GeLu2Pd2 in Immm, No. 71 / PBEsol+DMFT / largest long-lived d-shell local moment in the paramagnetic state: 0.000 μB / max. instantaneous d moment: 0.760 μB / quasiparticle mass enhancement factor m*/mb: 1.008